Relaxed structures from a DFT study of C on P's site next to Sn on In's site in InP (F-43m)

They can include metastable forms and reference structures, such as a clean host or a free molecule. Learned potentials proposed many of the starting structures, and made any amorphous part.

A periodic cell (CIn127P127Sn), relaxed in HSE06:
256
Lattice="-11.8044 11.8044 11.8044 11.8044 -11.8044 11.8044 11.8044 11.8044 -11.8044" pbc="T T T"
In 11.803 8.854 -8.854
P 13.279 7.376 -7.376
P 10.328 10.331 -7.38
In 11.81 5.899 -5.895
In 17.706 5.899 -5.894
In 14.757 8.836 -5.885
In 8.857 8.856 -5.905
In 5.918 11.831 -5.919
In 8.821 14.75 -5.939
P 7.378 4.431 -4.428
P 13.287 4.422 -4.42
P 19.176 4.421 -4.417
P 10.329 7.378 -4.427
P 16.224 7.351 -4.4
P 7.367 10.332 -4.441
P 13.279 10.327 -4.425
P 10.31 13.286 -4.447
P 7.374 16.227 -4.435
In 5.902 2.954 -2.953
In 5.901 8.857 -2.955
In 8.85 11.806 -2.96
In 5.903 14.757 -2.952
In 11.84 2.946 -2.919
In 17.705 2.95 -2.924
In 8.86 5.899 -2.949
In 14.766 5.853 -2.902
In 11.81 8.846 -2.948
In 2.958 11.812 -2.947
P 1.474 1.477 -1.476
P 7.378 1.476 -1.477
P 4.424 4.438 -1.487
P 10.337 4.423 -1.472
P 7.378 7.379 -1.48
P 13.287 7.37 -1.471
P 4.427 10.329 -1.474
P 10.327 10.327 -1.482
P 1.475 13.281 -1.474
P 7.379 13.28 -1.476
P 4.426 16.232 -1.476
P 13.338 1.494 -1.43
P 19.109 1.458 -1.404
P 16.213 4.355 -1.403
In -0.005 0.006 0.005
In 11.821 0.027 -0.016
In 2.95 2.957 -0.006
In 8.853 2.952 -0.001
In 20.629 2.95 0.001
In 5.902 5.904 -0.003
In 11.84 5.87 0.005
In 17.705 5.874 0.001
In 8.865 8.843 0
In 2.948 8.853 0.002
In -0.001 11.802 0.002
In 5.906 11.803 0.003
In 11.803 11.803 -0.004
In 2.95 14.76 0.003
In 2.95 20.657 -0.004
In 17.511 0.168 0.195
In 14.922 2.756 0.195
P 1.476 -1.476 1.474
P 7.375 -1.475 1.475
P 13.351 -1.404 1.495
P 19.136 -1.417 1.458
C 16.192 1.437 1.515
P 4.425 1.477 1.474
P 10.334 1.477 1.474
P 22.122 1.476 1.475
P 1.474 4.427 1.474
P 7.378 4.428 1.475
P 13.338 4.381 1.458
P 19.109 4.355 1.493
P 4.427 7.378 1.476
P 10.348 7.359 1.47
P 16.231 7.367 1.475
P 1.466 10.32 1.479
P 7.385 10.322 1.473
P -1.476 13.281 1.476
P 4.428 13.282 1.477
P 1.469 16.239 1.473
Sn 14.932 0.177 2.774
In 17.511 2.756 2.784
In 8.849 0.008 2.944
In -0.005 2.946 2.945
In 11.821 2.968 2.924
In 8.862 5.9 2.95
In -0.017 8.837 2.949
In 5.9 -2.951 2.953
In 11.839 -2.916 2.963
In 2.951 -0.003 2.954
In 20.644 -0.003 2.954
In 5.899 2.956 2.952
In 2.949 5.902 2.951
In 14.752 5.889 2.954
In 5.905 8.852 2.952
In 11.804 8.852 2.95
In -2.952 11.803 2.951
In 2.948 11.801 2.951
In 8.853 11.804 2.952
In -0.002 14.759 2.952
In 5.908 14.761 2.951
In 2.95 17.706 2.952
P 7.378 -4.426 4.429
P 19.172 -4.412 4.424
P 4.423 -1.484 4.435
P 10.33 -1.468 4.419
P 16.212 -1.404 4.355
P 1.476 1.477 4.427
P 7.375 1.476 4.426
P 13.351 1.457 4.355
P 19.136 1.494 4.368
P -1.483 4.422 4.419
P 4.428 4.434 4.433
P 10.342 4.417 4.424
P 16.248 4.381 4.368
P 1.473 7.377 4.427
P 7.383 7.376 4.428
P 13.282 7.378 4.424
P -1.477 10.327 4.427
P 4.428 10.329 4.426
P 10.327 10.328 4.429
P -4.42 13.282 4.433
P 1.475 13.282 4.426
P 7.378 13.281 4.427
P -1.477 16.237 4.428
P 4.427 16.231 4.427
In 11.804 -5.9 5.902
In 17.705 -5.899 5.898
In 8.854 -2.951 5.902
In 14.743 -2.916 5.867
In -0.001 0.001 5.902
In 5.9 -0.002 5.903
In 11.839 -0.011 5.867
In 2.95 2.955 5.903
In 8.856 2.95 5.898
In 14.782 2.968 5.885
In -0.008 5.899 5.896
In 5.902 5.914 5.913
In 11.806 5.906 5.9
In 17.701 5.87 5.866
In -2.955 8.846 5.896
In 2.951 8.854 5.903
In 8.849 8.859 5.909
In -5.899 11.803 5.903
In 0 11.805 5.903
In 5.896 11.81 5.907
In 11.787 11.807 5.919
In -2.94 14.756 5.913
In 2.956 14.75 5.907
In 8.849 14.755 5.91
P 16.226 -4.397 7.348
P 10.358 1.471 7.348
P 13.277 -7.377 7.377
P 10.329 -4.426 7.377
P 7.378 -1.478 7.377
P 13.287 -1.468 7.376
P 4.426 1.476 7.378
P 16.232 1.477 7.372
P 1.473 4.433 7.379
P 7.382 4.428 7.377
P 13.282 4.417 7.364
P -1.476 7.378 7.377
P 4.432 7.398 7.396
P 10.328 7.379 7.378
P 16.236 7.36 7.358
P -4.421 10.327 7.379
P 1.478 10.332 7.378
P 7.372 10.337 7.385
P 13.277 10.328 7.379
P -7.377 13.28 7.377
P -1.456 13.286 7.396
P 4.427 13.281 7.388
P 10.301 13.274 7.404
In 14.754 -5.886 8.837
In 8.869 -0.001 8.837
In -0.011 2.951 8.842
In 11.808 2.951 8.85
In -2.954 5.9 8.846
In 14.756 5.9 8.844
In -5.902 8.843 8.841
In 0.002 8.856 8.849
In 11.796 -8.854 8.856
In 8.85 -5.905 8.856
In 5.901 -2.959 8.857
In 11.804 -2.951 8.852
In 2.95 -0.001 8.853
In 5.904 2.952 8.851
In 2.952 5.911 8.856
In 8.85 5.91 8.856
In 5.896 8.89 8.885
In 11.797 8.859 8.857
In -8.855 11.804 8.853
In -2.943 11.806 8.856
In 2.948 11.802 8.866
In 8.803 11.816 8.902
P 10.319 -7.383 10.334
P 7.371 -4.436 10.334
P 13.277 -4.426 10.328
P 4.427 -1.476 10.328
P 10.329 -1.478 10.328
P 1.469 1.477 10.321
P 7.388 1.474 10.318
P -1.475 4.432 10.328
P 4.426 4.428 10.328
P 10.329 4.428 10.324
P -4.422 7.379 10.328
P 1.478 7.392 10.339
P 7.373 7.387 10.333
P 13.278 7.377 10.322
P -7.376 10.323 10.321
P -1.462 10.332 10.339
P 10.321 10.337 10.333
P 4.444 10.387 10.375
In 11.796 -5.906 11.805
In 2.956 -2.956 11.81
In 8.849 -2.959 11.805
In 5.907 0 11.798
In 2.95 2.948 11.8
In -2.949 2.954 11.804
In 8.855 2.952 11.802
In -5.9 5.904 11.804
In 0.004 5.906 11.805
In 5.903 5.903 11.803
In 11.793 5.914 11.804
In -2.948 8.858 11.805
In 2.977 8.871 11.788
In 8.82 8.89 11.809
In -5.906 11.803 11.8
P 10.301 -4.454 13.286
P 1.475 -1.475 13.278
P 7.377 -1.476 13.279
P -1.476 1.475 13.279
P 4.428 1.474 13.278
P -4.416 4.438 13.281
P 1.475 4.425 13.279
P 7.378 4.428 13.28
P -7.378 7.378 13.279
P -1.446 7.408 13.284
P 4.427 7.384 13.279
P 10.31 7.398 13.274
In 8.804 -5.952 14.744
In 5.896 -2.956 14.749
In 2.958 5.898 14.748
In 5.918 8.871 14.729
In 2.948 0 14.758
In -0.001 2.949 14.758
In 5.906 2.948 14.756
In -2.935 5.919 14.756
In 8.85 5.911 14.754
P 7.372 -4.434 16.223
P 4.428 -1.475 16.231
P 1.467 1.472 16.239
P -1.476 4.428 16.233
P 4.427 4.425 16.231
P 1.483 7.379 16.223
In 2.951 -2.952 17.706
In 2.948 2.949 17.707

A periodic cell (CIn127P127Sn), relaxed in DD-r2SCAN (10.3% exact exchange):
256
Lattice="-11.784 11.784 11.784 11.784 -11.784 11.784 11.784 11.784 -11.784" pbc="T T T"
In 11.783 8.838 -8.839
P 13.256 7.364 -7.363
P 10.31 10.314 -7.367
In 11.789 5.889 -5.885
In 17.675 5.889 -5.884
In 8.842 8.84 -5.894
In 14.732 8.821 -5.875
In 5.908 11.811 -5.909
In 8.805 14.725 -5.929
P 7.366 4.424 -4.42
P 13.264 4.415 -4.412
P 19.143 4.414 -4.41
P 16.197 7.338 -4.392
P 10.311 7.365 -4.419
P 7.355 10.314 -4.433
P 13.256 10.309 -4.418
P 10.292 13.263 -4.439
P 7.361 16.199 -4.427
In 8.835 11.785 -2.955
In 5.892 2.949 -2.948
In 11.82 2.941 -2.913
In 17.675 2.946 -2.919
In 14.74 5.843 -2.897
In 8.844 5.89 -2.943
In 5.891 8.842 -2.949
In 11.789 8.831 -2.943
In 2.953 11.792 -2.942
In 5.893 14.731 -2.946
P 1.472 1.474 -1.473
P 7.365 1.473 -1.474
P 4.417 4.431 -1.484
P 10.319 4.416 -1.469
P 7.366 7.366 -1.477
P 13.264 7.358 -1.468
P 4.419 10.311 -1.471
P 10.309 10.309 -1.479
P 1.473 13.258 -1.471
P 7.366 13.257 -1.473
P 4.419 16.204 -1.473
P 13.315 1.491 -1.428
P 19.077 1.456 -1.402
P 16.186 4.348 -1.402
In -0.005 0.006 0.005
In 11.8 0.027 -0.017
In 8.838 2.947 -0.001
In 20.595 2.946 0.001
In 2.945 2.952 -0.006
In 5.892 5.894 -0.002
In 11.82 5.86 0.005
In 17.675 5.866 0.001
In 2.943 8.838 0.002
In 8.849 8.827 0
In -0.001 11.782 0.002
In 5.896 11.783 0.003
In 11.782 11.783 -0.004
In 2.944 14.735 0.003
In 2.944 20.621 -0.004
In 17.483 0.167 0.193
In 14.896 2.754 0.193
P 1.473 -1.473 1.471
P 7.362 -1.473 1.473
P 13.327 -1.402 1.491
P 19.103 -1.415 1.455
C 16.165 1.436 1.511
P 4.417 1.475 1.472
P 10.316 1.474 1.472
P 22.085 1.474 1.472
P 19.077 4.348 1.49
P 1.472 4.42 1.472
P 7.365 4.42 1.473
P 13.315 4.374 1.455
P 10.331 7.347 1.467
P 4.419 7.365 1.474
P 16.203 7.355 1.472
P 1.464 10.303 1.477
P 7.372 10.305 1.471
P -1.473 13.258 1.474
P 4.42 13.259 1.475
P 1.466 16.211 1.471
Sn 14.906 0.177 2.77
In 17.483 2.754 2.779
In 5.889 -2.946 2.948
In 2.946 -0.003 2.949
In 8.833 0.008 2.939
In 20.609 -0.003 2.949
In -0.005 2.941 2.94
In 5.888 2.951 2.947
In 11.8 2.963 2.92
In 2.944 5.892 2.946
In 8.846 5.89 2.945
In 14.727 5.88 2.949
In -0.017 8.821 2.944
In 5.895 8.837 2.947
In 11.784 8.837 2.945
In -2.947 11.783 2.947
In 2.942 11.781 2.946
In 8.837 11.784 2.947
In -0.002 14.734 2.947
In 5.898 14.736 2.946
In 2.945 17.676 2.947
In 11.818 -2.911 2.957
P 16.184 -1.402 4.349
P 13.327 1.455 4.349
P 7.365 -4.418 4.421
P 19.139 -4.405 4.416
P 4.415 -1.481 4.428
P 10.312 -1.465 4.412
P 1.473 1.475 4.419
P 7.362 1.474 4.419
P 19.103 1.491 4.361
P -1.48 4.415 4.412
P 4.42 4.427 4.426
P 10.324 4.409 4.417
P 16.221 4.374 4.361
P 1.47 7.364 4.42
P 7.371 7.364 4.421
P 13.259 7.365 4.417
P -1.475 10.309 4.42
P 4.42 10.311 4.419
P 10.309 10.311 4.421
P -4.412 13.259 4.426
P 1.472 13.259 4.419
P 7.365 13.258 4.42
P -1.475 16.21 4.421
P 4.42 16.204 4.42
In 11.784 -5.89 5.892
In 17.675 -5.889 5.888
In 8.839 -2.945 5.892
In 14.718 -2.911 5.857
In -0.001 0.001 5.892
In 5.889 -0.002 5.893
In 11.818 -0.011 5.857
In 2.944 2.95 5.894
In 8.841 2.945 5.888
In 14.756 2.963 5.875
In -0.008 5.889 5.886
In 5.892 5.904 5.903
In 11.786 5.896 5.89
In 17.671 5.86 5.855
In -2.95 8.831 5.886
In 2.946 8.838 5.893
In 8.834 8.844 5.899
In -5.889 11.783 5.894
In 0 11.785 5.893
In 5.887 11.79 5.897
In 11.767 11.786 5.909
In -2.935 14.73 5.903
In 2.951 14.725 5.897
In 8.835 14.73 5.9
P 16.198 -4.389 7.335
P 10.34 1.469 7.335
P 16.208 7.347 7.345
P 13.254 -7.364 7.365
P 10.311 -4.418 7.365
P 7.365 -1.475 7.365
P 13.264 -1.465 7.364
P 4.418 1.474 7.365
P 16.204 1.474 7.36
P 1.471 4.426 7.367
P 7.369 4.42 7.364
P 13.259 4.409 7.352
P -1.474 7.365 7.364
P 4.424 7.385 7.384
P 10.31 7.366 7.365
P -4.413 10.309 7.367
P 1.475 10.314 7.365
P 7.36 10.319 7.372
P 13.254 10.311 7.366
P -7.365 13.257 7.365
P -1.453 13.263 7.384
P 4.419 13.258 7.375
P 10.284 13.251 7.392
In 11.776 -8.838 8.841
In 8.835 -5.894 8.841
In 14.729 -5.875 8.821
In 5.891 -2.953 8.841
In 11.784 -2.945 8.836
In 2.945 -0.001 8.838
In 8.854 0 8.821
In -0.011 2.946 8.826
In 5.894 2.946 8.836
In 11.787 2.945 8.835
In -2.949 5.889 8.831
In 2.947 5.901 8.841
In 8.835 5.899 8.841
In 14.731 5.89 8.829
In -5.892 8.827 8.826
In 0.002 8.84 8.834
In 11.776 8.844 8.841
In -8.84 11.784 8.838
In -2.938 11.785 8.841
In 5.887 8.875 8.871
In 2.943 11.781 8.85
In 8.788 11.795 8.887
P 10.302 -7.37 10.316
P 7.359 -4.428 10.316
P 13.254 -4.418 10.31
P 4.42 -1.473 10.311
P 10.311 -1.475 10.31
P 1.466 1.475 10.303
P 7.376 1.471 10.3
P -1.473 4.424 10.31
P 4.419 4.42 10.31
P 10.311 4.42 10.307
P -4.415 7.366 10.31
P 1.475 7.379 10.321
P 7.361 7.373 10.315
P 13.255 7.364 10.305
P -7.364 10.305 10.303
P -1.46 10.314 10.321
P 10.304 10.319 10.316
P 4.437 10.369 10.356
In 11.776 -5.895 11.785
In 2.951 -2.95 11.789
In 8.835 -2.953 11.785
In 5.898 0 11.778
In -2.944 2.949 11.784
In 2.944 2.943 11.78
In 8.84 2.946 11.782
In -5.89 5.894 11.784
In 0.003 5.895 11.785
In 5.893 5.893 11.783
In 11.773 5.904 11.784
In -2.943 8.842 11.785
In 2.972 8.855 11.767
In 8.805 8.875 11.789
In -5.896 11.783 11.78
P 10.284 -4.446 13.263
P 1.472 -1.472 13.255
P 7.365 -1.473 13.256
P -1.473 1.473 13.256
P 4.42 1.472 13.256
P -4.408 4.431 13.259
P 1.473 4.417 13.257
P 7.366 4.42 13.257
P -7.366 7.365 13.256
P -1.443 7.395 13.262
P 4.42 7.371 13.256
P 10.292 7.385 13.251
In 8.788 -5.941 14.719
In 5.887 -2.95 14.724
In 2.943 0 14.733
In -0.001 2.944 14.732
In 5.896 2.943 14.731
In -2.93 5.909 14.731
In 2.953 5.888 14.723
In 8.835 5.901 14.729
In 5.908 8.855 14.704
P 7.36 -4.426 16.196
P 4.42 -1.472 16.203
P 1.464 1.469 16.212
P -1.473 4.42 16.205
P 4.419 4.417 16.203
P 1.48 7.366 16.196
In 2.946 -2.947 17.676
In 2.943 2.944 17.677

A periodic cell (CIn127P127Sn), relaxed in r2SCAN:
256
Lattice="-11.8135 11.8135 11.8135 11.8135 -11.8135 11.8135 11.8135 11.8135 -11.8135" pbc="T T T"
In 11.812 8.86 -8.861
P 13.289 7.382 -7.381
P 10.336 10.34 -7.386
In 11.819 5.904 -5.9
In 17.719 5.904 -5.899
In 14.769 8.843 -5.89
In 8.864 8.863 -5.909
In 5.923 11.84 -5.923
In 8.827 14.762 -5.943
P 10.318 13.296 -4.45
P 7.384 4.435 -4.431
P 13.297 4.426 -4.423
P 19.191 4.425 -4.421
P 10.337 7.383 -4.43
P 16.237 7.357 -4.403
P 7.373 10.34 -4.443
P 13.289 10.335 -4.429
P 7.379 16.24 -4.438
In 5.906 2.956 -2.955
In 8.867 5.904 -2.951
In 5.906 8.864 -2.956
In 8.857 11.815 -2.962
In 5.907 14.768 -2.954
In 11.85 2.949 -2.921
In 17.719 2.953 -2.927
In 14.777 5.858 -2.904
In 11.819 8.853 -2.95
In 2.961 11.821 -2.949
P 1.476 1.478 -1.477
P 7.383 1.477 -1.478
P 4.428 4.442 -1.488
P 10.344 4.427 -1.473
P 7.384 7.384 -1.481
P 13.297 7.377 -1.472
P 4.43 10.337 -1.474
P 10.335 10.335 -1.483
P 1.477 13.291 -1.474
P 7.384 13.291 -1.477
P 4.43 16.245 -1.477
P 13.348 1.495 -1.431
P 19.125 1.46 -1.405
P 16.226 4.359 -1.405
In -0.005 0.006 0.005
In 11.83 0.027 -0.017
In 2.953 2.96 -0.006
In 8.86 2.955 -0.001
In 20.647 2.953 0.001
In 5.906 5.909 -0.002
In 11.85 5.875 0.005
In 17.719 5.881 0.001
In 8.871 8.849 0
In 2.951 8.86 0.002
In -0.001 11.811 0.002
In 5.911 11.813 0.004
In 11.812 11.813 -0.004
In 2.952 14.772 0.004
In 2.952 20.672 -0.004
In 17.527 0.167 0.193
In 14.933 2.761 0.193
P 1.477 -1.477 1.475
P 7.381 -1.476 1.476
P 13.359 -1.407 1.494
P 19.151 -1.418 1.458
C 16.207 1.441 1.513
P 4.428 1.478 1.475
P 10.342 1.478 1.476
P 22.14 1.478 1.476
P 1.476 4.431 1.476
P 7.383 4.432 1.477
P 13.348 4.385 1.458
P 19.125 4.359 1.494
P 4.43 7.384 1.477
P 10.357 7.365 1.471
P 16.244 7.373 1.476
P 1.468 10.328 1.481
P 7.391 10.33 1.475
P -1.477 13.291 1.477
P 4.431 13.292 1.478
P 1.47 16.251 1.475
Sn 14.944 0.177 2.776
In 17.527 2.761 2.787
In 8.856 0.008 2.946
In -0.005 2.948 2.948
In 11.83 2.971 2.927
In 5.904 -2.954 2.956
In 11.848 -2.918 2.965
In 2.953 -0.003 2.957
In 20.661 -0.003 2.957
In 5.903 2.958 2.955
In 2.952 5.907 2.954
In 8.868 5.904 2.952
In 14.763 5.895 2.957
In -0.018 8.843 2.951
In 5.91 8.859 2.955
In 11.813 8.86 2.953
In -2.954 11.812 2.954
In 2.95 11.811 2.954
In 8.86 11.813 2.955
In -0.002 14.771 2.955
In 5.912 14.773 2.954
In 2.953 17.72 2.955
P 7.384 -4.429 4.432
P 19.187 -4.416 4.428
P 4.426 -1.485 4.439
P 10.337 -1.469 4.423
P 16.226 -1.407 4.361
P 1.477 1.479 4.43
P 7.381 1.477 4.43
P 13.359 1.46 4.361
P 19.151 1.495 4.372
P -1.484 4.426 4.423
P 4.431 4.438 4.437
P 10.35 4.42 4.428
P 16.262 4.385 4.372
P 1.474 7.382 4.431
P 7.389 7.382 4.432
P 13.292 7.384 4.428
P -1.478 10.335 4.431
P 4.432 10.337 4.43
P 10.335 10.337 4.432
P -4.423 13.292 4.437
P 1.476 13.292 4.43
P 7.383 13.291 4.431
P 4.431 16.244 4.431
P -1.479 16.25 4.432
In 11.813 -5.905 5.907
In 17.719 -5.904 5.903
In 8.861 -2.953 5.907
In 14.755 -2.918 5.872
In -0.001 0.001 5.907
In 5.904 -0.002 5.907
In 11.848 -0.011 5.872
In 2.952 2.957 5.908
In 8.863 2.953 5.903
In 14.793 2.971 5.89
In -0.008 5.904 5.901
In 5.906 5.919 5.918
In 11.815 5.911 5.905
In 17.715 5.875 5.87
In -2.957 8.853 5.901
In 2.954 8.86 5.908
In 8.856 8.866 5.914
In -5.903 11.813 5.908
In 0 11.814 5.908
In 5.901 11.82 5.912
In 11.796 11.816 5.924
In -2.942 14.767 5.918
In 2.959 14.762 5.911
In 8.857 14.767 5.915
P 13.288 -7.382 7.383
P 10.337 -4.429 7.383
P 16.239 -4.4 7.354
P 7.384 -1.479 7.383
P 13.297 -1.469 7.383
P 4.429 1.478 7.383
P 10.366 1.473 7.354
P 16.244 1.478 7.378
P 1.474 4.437 7.385
P 7.388 4.431 7.383
P 13.292 4.42 7.37
P -1.477 7.383 7.383
P 4.435 7.404 7.402
P 10.336 7.384 7.384
P 16.249 7.365 7.363
P -4.424 10.335 7.385
P 1.479 10.34 7.384
P 7.378 10.345 7.39
P 13.288 10.337 7.385
P -7.383 13.29 7.383
P -1.457 13.296 7.402
P 4.43 13.291 7.394
P 10.309 13.284 7.411
In 14.766 -5.89 8.844
In 8.876 -0.001 8.844
In -0.011 2.954 8.849
In -5.907 8.849 8.849
In 11.805 -8.86 8.863
In 8.857 -5.909 8.863
In 5.906 -2.961 8.863
In 11.813 -2.953 8.859
In 2.953 -0.001 8.86
In 5.909 2.954 8.858
In 11.817 2.953 8.857
In -2.956 5.904 8.853
In 2.954 5.916 8.863
In 8.857 5.914 8.863
In 14.768 5.904 8.852
In 0.002 8.863 8.856
In 5.901 8.897 8.893
In 11.806 8.866 8.864
In -8.862 11.813 8.86
In -2.945 11.815 8.863
In 2.95 11.811 8.872
In 8.81 11.824 8.91
P 10.327 -7.388 10.342
P 7.378 -4.439 10.342
P 13.288 -4.429 10.336
P 4.431 -1.477 10.337
P 10.337 -1.479 10.336
P 1.47 1.479 10.329
P 7.394 1.475 10.326
P -1.476 4.435 10.336
P 4.43 4.431 10.336
P 10.337 4.431 10.332
P -4.426 7.384 10.336
P 1.479 7.397 10.347
P 7.379 7.392 10.341
P 13.288 7.382 10.331
P -7.382 10.33 10.329
P -1.464 10.34 10.347
P 10.33 10.345 10.341
P 4.448 10.396 10.382
In 11.805 -5.91 11.814
In 2.959 -2.958 11.819
In 8.857 -2.961 11.814
In 5.912 0 11.808
In -2.952 2.956 11.814
In 2.952 2.95 11.809
In 8.862 2.954 11.811
In -5.905 5.909 11.814
In 0.003 5.91 11.814
In 5.907 5.907 11.813
In 11.802 5.919 11.814
In -2.951 8.864 11.814
In 2.98 8.877 11.797
In 8.827 8.897 11.819
In -5.911 11.813 11.809
P 10.309 -4.457 13.296
P 1.476 -1.476 13.288
P 7.383 -1.477 13.289
P -1.477 1.476 13.29
P 4.431 1.475 13.289
P -4.419 4.442 13.292
P 1.477 4.428 13.29
P 7.384 4.431 13.29
P -7.384 7.384 13.29
P -1.447 7.413 13.295
P 4.431 7.389 13.289
P 10.318 7.404 13.285
In 5.923 8.877 14.74
In 8.81 -5.956 14.756
In 5.901 -2.958 14.761
In 2.95 0 14.77
In -0.001 2.951 14.769
In 5.911 2.95 14.768
In -2.937 5.924 14.768
In 2.96 5.903 14.759
In 8.857 5.916 14.766
P 7.378 -4.437 16.236
P 4.432 -1.476 16.244
P -1.477 4.431 16.246
P 4.43 4.428 16.243
P 1.484 7.385 16.236
P 1.468 1.473 16.252
In 2.954 -2.954 17.72
In 2.951 2.951 17.721
